DFT results

[r2SCAN+rVV10] vacancy-ordered double perovskite Cs₂PtBr₆: average vibrational frequency of the cesium atoms = 59 1/cm, average vibrational frequency of the platinum atoms = 148 1/cm, average vibrational frequency of the bromine atoms = 114 1/cm